Simulation summary

| Compound | Space group | Theory | Surface energy [J/m2] |
|---|---|---|---|
| (111)-oriented Mo2C surface | Pbcn, no. 60 | r²SCAN | 2.73 |
| (010)-oriented La2Ni9Al surface | Cmmm, no. 65 | r²SCAN | 1.76 |